Within r²SCAN, a N interstitial in inverse spinel magnesium gallium oxide (Imma) is found to have an E_b of one added N atom of -5.01 eV, a V(host + one N atom) − V(host) of 11.0 Å^3 and a change in total magnetization of the cell upon insertion of one N atom of 1 μB.
A N interstitial in zirconium digermanide (ZrGe2) (Cmcm) was studied in r²SCAN, where its E_b of one added N atom equals -1.39 eV, its V(host + one N atom) − V(host) equals 11.4 Å^3 and its change in total magnetization of the cell upon insertion of one N atom equals 0.00 μB.
Within r²SCAN, a N interstitial in TaNi6Al (P6_3/mmc) is found to have an E_b of one added N atom of -0.95 eV, a V(host + one N atom) − V(host) of 8.4 Å^3 and a change in total magnetization of the cell upon insertion of one N atom of 0.00 μB.
Within r²SCAN, interstitial N in Hf2GeN (P63/mmc) is found to have an E_b of one added N atom of 0.78 eV, a V(host + one N atom) − V(host) of 6.0 Å^3 and a change in total magnetization of the cell upon insertion of one N atom of 0.00 μB.
Within r²SCAN, a native N interstitial in Mg2InSbN4 (Pmn2_1) is found to have an E_b of one added N atom of -3.08 eV, a V(host + one N atom) − V(host) of 12.5 Å^3 and a change in total magnetization of the cell upon insertion of one N atom of 1 μB.
Within r²SCAN, a N interstitial in CeMnSi2 (Cmcm) is found to have an E_b of one added N atom of 0.36 eV, a V(host + one N atom) − V(host) of 3.9 Å^3 and a change in total magnetization of the cell upon insertion of one N atom of 3.31 μB.
Within r²SCAN, a N interstitial in V5C2 (C2/c) is found to have an E_b of one added N atom of 2.70 eV, a V(host + one N atom) − V(host) of 4.1 Å^3 and a change in total magnetization of the cell upon insertion of one N atom of 0.00 μB.
Within r²SCAN, a native N interstitial in ScHf3N2 (P-3m1) is found to have an E_b of one added N atom of 3.98 eV, a V(host + one N atom) − V(host) of -2.6 Å^3 and a change in total magnetization of the cell upon insertion of one N atom of 2.58 μB.
Within r²SCAN, interstitial N in TiWCu (P4/nmm) is found to have an E_b of one added N atom of 1.41 eV, a V(host + one N atom) − V(host) of 8.2 Å^3 and a change in total magnetization of the cell upon insertion of one N atom of 0.00 μB.
Within r²SCAN, a N interstitial in BOYS (Sr3Y(BO3)3) (R-3) (remark: with the framework broken) is found to have an E_b of one added N atom of -3.70 eV.
Within r²SCAN, interstitial N in Sc4As3Te (Cmmm) is found to have an E_b of one added N atom of -0.52 eV, a V(host + one N atom) − V(host) of 14.2 Å^3 and a change in total magnetization of the cell upon insertion of one N atom of 0.00 μB.
Interstitial N in SrGa4O7 (C2/c) was studied in r²SCAN (remark: with one O atom pushed out of its site), where its E_b of one added N atom equals -3.43 eV and its V(host + one N atom) − V(host) equals 6.4 Å^3.
A N interstitial in MgCd2Se2S (Cmc2_1) was studied in r2SCAN+rVV10, where its E_b of one added N atom equals -2.89 eV, its V(host + one N atom) − V(host) equals 10.2 Å^3 and its change in total magnetization of the cell upon insertion of one N atom equals 1 μB.
Within r²SCAN, interstitial N in CoAl5 (I4/mcm) is found to have an E_b of one added N atom of 1.42 eV, a V(host + one N atom) − V(host) of 1.8 Å^3 and a change in total magnetization of the cell upon insertion of one N atom of 0.00 μB.
A N interstitial in CaRu2B2 (I4/mmm) was studied in r²SCAN, where its E_b of one added N atom equals 1.19 eV, its V(host + one N atom) − V(host) equals 0.8 Å^3 and its change in total magnetization of the cell upon insertion of one N atom equals 0.00 μB.
Within r²SCAN, a N interstitial in BaAu2Zn3 (C2/m) is found to have an E_b of one added N atom of -0.86 eV, a V(host + one N atom) − V(host) of 5.5 Å^3 and a change in total magnetization of the cell upon insertion of one N atom of 0.00 μB.
A N interstitial in FeCo4Ga (C2/m) was studied in r²SCAN, where its E_b of one added N atom equals -1.42 eV, its V(host + one N atom) − V(host) equals 7.8 Å^3 and its change in total magnetization of the cell upon insertion of one N atom equals -2.06 μB.
Within r²SCAN, a N interstitial in Ag17In9 (Cm) (remark: sensitive to the k-mesh) is found to have an E_b of one added N atom of -1.65 eV.
Within r²SCAN, interstitial N in Pt7Ag3 (Amm2) is found to have an E_b of one added N atom of -1.50 eV, a V(host + one N atom) − V(host) of 11.4 Å^3 and a change in total magnetization of the cell upon insertion of one N atom of 0.00 μB.
Within r²SCAN, interstitial N in Ni2Si3 (P63/mmc) (remark: with the framework broken) is found to have an E_b of one added N atom of -1.52 eV.
Within r²SCAN, a N interstitial in Pt2Ge5 (C2/c) (remark: with the framework broken) is found to have an E_b of one added N atom of -1.44 eV.
Within r²SCAN, a N interstitial in chromium diphosphide (CrP2) (C2/m) is found to have an E_b of one added N atom of -2.33 eV, a V(host + one N atom) − V(host) of 11.2 Å^3 and a change in total magnetization of the cell upon insertion of one N atom of 0.00 μB.
A native N interstitial in Zr7N8 (P-1) was studied in r²SCAN, where its E_b of one added N atom equals -2.33 eV, its V(host + one N atom) − V(host) equals 5.8 Å^3 and its change in total magnetization of the cell upon insertion of one N atom equals 0.00 μB.
A N interstitial in Zr7Pt10 (Cmce) was studied in r²SCAN, where its E_b of one added N atom equals 0.46 eV, its V(host + one N atom) − V(host) equals 6.6 Å^3 and its change in total magnetization of the cell upon insertion of one N atom equals 0.00 μB.